First-principles data

Calculations on La4Co3CrO12 (P-1, no. 2) with r²SCAN+U yield an elastic constant C11 of 311 GPa, an elastic constant C12 of 127 GPa, an elastic constant C13 of 86.1 GPa, an elastic constant C22 of 325 GPa, an elastic constant C23 of 134 GPa and an elastic constant C33 of 298 GPa.